Computed values

compound	symmetry	system	functional	surface energy σ [J m-2]
Hf4ZrN5	I4/m	(001) surface	r2SCAN	1.6
sodium cerium double molybdate	I4̄	(1 1 2) face	r2SCAN	0.6